DFT-LDA run on LaY4Ag (P4/mmm) finished: D(E) averaged from about 0.4 eV below to about 0.4 eV above EF = 1.457 states/eV per atom
SCAN+rVV10 run on PtAgF6 (R-3), neutral platinum vacancy, 32-atom cell finished: D(E) averaged from about 0.4 eV below to about 0.4 eV above EF = 0.768 states/eV per atom
HSE12s run on Al2AsSb (Cm) finished: D(E) averaged from about 0.4 eV below to about 0.4 eV above EF = 0.251 states/eV per atom
GGA-PBEsol run on TbGa6 (P4/nbm) finished: D(E) averaged from about 0.4 eV below to about 0.4 eV above EF = 1.126 states/eV per atom, near-EF spin polarization = -81.40 %, largest atomic spin magnetic moment = 5.856 Bohr magnetons
r²SCAN+SOC run on MgIr3 (I4/mmm), neutral hydrogen interstitial, 32-atom cell finished: D(E) averaged from about 0.4 eV below to about 0.4 eV above EF = 0.618 states/eV per atom
GGA-PBEsol run on CoSi4 (P3121), iron at the cobalt position, 1 in 6 finished: D(E) averaged from about 0.4 eV below to about 0.4 eV above EF = 0.237 states/eV per atom
r²SCAN run on TiTaW4 (Cmmm), vanadium at the titanium position, 1 in 6 finished: D(E) averaged from about 0.4 eV below to about 0.4 eV above EF = 0.672 states/eV per atom
rev-vdW-DF2 run on La4PoTe3 (Pm-3m) finished: D(E) averaged from about 0.4 eV below to about 0.4 eV above EF = 0.569 states/eV per atom, highest zone-center phonon frequency of the computed cell = 144.1 cm^-1, energy of mixing ΔE_mix (reference states: LaPo and LaTe, both in space group Fm-3m) = 6.149 meV/atom
GGA-PBEsol run on MgIn2VO6 (R3), neutral magnesium vacancy, 40-atom cell (remark: doubtful: the cell isn't fully relaxed) finished: D(E) averaged from about 0.4 eV below to about 0.4 eV above EF = 0.259 states/eV per atom, near-EF spin polarization = 79.18 %, net spin magnetization integrated over the cell = 2 Bohr magnetons, largest atomic spin magnetic moment = 0.513 Bohr magnetons
MS0 run on LaZnIn (P63mc), silver at the zinc position, 1 in 8 finished: D(E) averaged from about 0.4 eV below to about 0.4 eV above EF = 0.515 states/eV per atom
HSE run on Nb3In (Pm-3n), palladium at the indium position, 1 in 8 finished: D(E) averaged from about 0.4 eV below to about 0.4 eV above EF = 0.930 states/eV per atom
OFR2 run on BaCaLa2Rh (P4/mmm) finished: D(E) averaged from about 0.4 eV below to about 0.4 eV above EF = 1.056 states/eV per atom
DFT-LDA run on Ti3FeAl3Si2 (P31m), neutral iron on the titanium site, 27-atom cell finished: D(E) averaged from about 0.4 eV below to about 0.4 eV above EF = 0.696 states/eV per atom, near-EF spin polarization = -12.93 %, largest atomic spin magnetic moment = 2.003 Bohr magnetons
r²SCAN run on Sc4CNO2 (I4/mmm), neutral oxygen vacancy, 40-atom cell finished: D(E) averaged from about 0.4 eV below to about 0.4 eV above EF = 0.209 states/eV per atom
r²SCAN run on LaCo2B2 (I4/mmm), neutral Co vacancy, 25-atom cell finished: D(E) averaged from about 0.4 eV below to about 0.4 eV above EF = 0.490 states/eV per atom
DFT-LDA run on BaSrPd2P2 (P-3m1), Se substituting for P, 1 in 8 finished: D(E) averaged from about 0.4 eV below to about 0.4 eV above EF = 0.562 states/eV per atom
HSE run on Zr4AlC2Sb (P-6m2), neutral aluminum on the antimony site, 32-atom cell finished: D(E) averaged from about 0.4 eV below to about 0.4 eV above EF = 0.300 states/eV per atom
HSE run on Y3NpH8 (Pm-3m) (remark: not the ground state; doubtful: the cells may be in different spin or electronic states, so their differences needn't come from the stated change) finished: D(E) averaged from about 0.4 eV below to about 0.4 eV above EF = 0.242 states/eV per atom, near-EF spin polarization = 21.90 %, largest atomic spin magnetic moment = 2.876 Bohr magnetons, energy of mixing ΔE_mix (reference states: NpH2 and YH2, both in space group Fm-3m) = -5.247 meV/atom
r²SCAN run on Pt3Cu2Al10 (I4/mmm), neutral Al vacancy (next to 4 Cu), 30-atom cell finished: D(E) averaged from about 0.4 eV below to about 0.4 eV above EF = 0.373 states/eV per atom
HSE run on MgScNiCu (F-43m), zirconium at the scandium position, 1 in 8 finished: D(E) averaged from about 0.4 eV below to about 0.4 eV above EF = 0.530 states/eV per atom
mBEEF run on CdSe (Fm-3m) finished: D(E) averaged from about 0.4 eV below to about 0.4 eV above EF = 0.288 states/eV per atom
r²SCAN run on La2Ir4AsP3 (P-4m2), silicon at the arsenic position, 1 in 4 finished: D(E) averaged from about 0.4 eV below to about 0.4 eV above EF = 0.428 states/eV per atom
HSE run on Sc4PtCu2Ga (R-3m), yttrium at the scandium position (14-fold site), 1 in 16 finished: D(E) averaged from about 0.4 eV below to about 0.4 eV above EF = 0.494 states/eV per atom
HSE run on Y2CuZnAs2O2 (P-4m2) finished: D(E) averaged from about 0.4 eV below to about 0.4 eV above EF = 0.150 states/eV per atom
r²SCAN+SOC run on Ga6Al2N5As3 (P1), neutral Ga-on-As antisite (site 2 of 3), 32-atom cell finished: D(E) averaged from about 0.4 eV below to about 0.4 eV above EF = 0.106 states/eV per atom
r²SCAN run on VPt14Zn (P4/mmm), neutral oxygen interstitial, 32-atom cell finished: D(E) averaged from about 0.4 eV below to about 0.4 eV above EF = 0.956 states/eV per atom
rMS-RPBEl run on InGa2N2As (P3m1), neutral gallium vacancy (next to 1 N), 24-atom cell finished: D(E) averaged from about 0.4 eV below to about 0.4 eV above EF = 0.171 states/eV per atom
GGA-PBEsol run on HfMnAu4 (P4/mmm), Sc substituting for Hf, 1 in 4 finished: D(E) averaged from about 0.4 eV below to about 0.4 eV above EF = 0.387 states/eV per atom, near-EF spin polarization = 17.23 %, net spin magnetization integrated over the cell = 15.61 Bohr magnetons, largest atomic spin magnetic moment = 3.965 Bohr magnetons
DFT-LDA run on Ag4SnBi (F-43m) finished: D(E) averaged from about 0.4 eV below to about 0.4 eV above EF = 0.330 states/eV per atom
optB88-vdW run on ScHf3Al8 (Cm), cadmium at the aluminum position (site 2 of 4), 1 in 24 finished: D(E) averaged from about 0.4 eV below to about 0.4 eV above EF = 0.376 states/eV per atom
r²SCAN run on Na2MnSnO4 (P2/m), neutral oxygen vacancy (next to 1 Mn, 3 Na and 2 Sn), 32-atom cell finished: D(E) averaged from about 0.4 eV below to about 0.4 eV above EF = 0.091 states/eV per atom, near-EF spin polarization = 29.03 %, net spin magnetization integrated over the cell = 18.1 Bohr magnetons, largest atomic spin magnetic moment = 4.314 Bohr magnetons
LAK run on MgRh2 (Fd-3m) finished: D(E) averaged from about 0.4 eV below to about 0.4 eV above EF = 0.886 states/eV per atom